{"compound": "pristine molybdenum (110) substrate", "system": "surface Mo atom (bonded to 10 Mo, and to S of the adsorbate; 0.1 Å above the adsorbate-free surface's top heavy atom; one of 2 alike) beside intact adsorbed MeSH, surface concentration Γ = 0.89 nm⁻²", "method": "RPBE ΔSCF on r2SCAN+rVV10 geometries", "remark": "its lab check passed, but had no case like this; at best metastable, as a reacted form is lower", "Fermi-referenced Mo 3d5/2 XPS binding energy calibrated to a single measured peak [eV]": 227.71, "Mo 3d5/2 CLS relative to the substrate component [eV]": -0.18}